LDA predicts that TiNiSi (space group F-43m) has an elastic stiffness c44 of 113.9 GPa, a Voigt-Reuss-Hill Poisson ratio ν_VRH of 0.258, an aggregate compressional wave velocity VP of 7.706 km s⁻¹, an aggregate shear-wave velocity VS of 4.399 km s⁻¹ and a θD^el of 609.1 K.
PBEsol predicts that rock-salt ZrN has a density of states within about 0.2 eV of the Fermi energy of 0.326 states/eV per atom, an average Fermi velocity of 10.37 10⁵ m/s, a VRH shear modulus G of 161.9 GPa, a Young's modulus (Voigt–Reuss–Hill average) of 404.9 GPa, an elastic stiffness c11 of 589.5 GPa and an elastic stiffness c12 of 110.1 GPa. Experiment gives it a shear modulus of 159 GPa (NaCl type), a Young's modulus of 510 GPa (fcc), a C11 of 471 GPa (rock salt) and a C12 of 88 GPa (rock salt).